With finite-field PBEsol, we obtain for those unreacted O-H bonds that were held in place (2 per cell) around the step O-H* + Si(nPr)(OMe)3 → O-Si(nPr)(OMe)2* + MeOH on α-cristobalite SiO₂(101) surface with 4.9 single silanol groups per nm² (1.6 nm² cell) (remark: not checked against measurements; the product may have lower forms; each bond is taken as a local mode) a total IR absorption intensity of these bonds' stretches in the step's product state (E-field along the surface normal) of 11 km/mol. Calculations on those unreacted Si-H bonds that were held in place (9 per cell) around the step SiH3CH3(g) → SiH2CH3* + H* (at two bonded surface atoms (bare Ge and bare Ge)) on otherwise hydrogen-terminated Si(110) surface (1.3 nm² cell) with finite-field PBEsol (remark: not checked against measurements; the product may have lower forms; each bond is taken as a local mode) yield a total IR absorption intensity of these bonds' stretches in the step's product state (E-field along the surface normal) of 56 km/mol.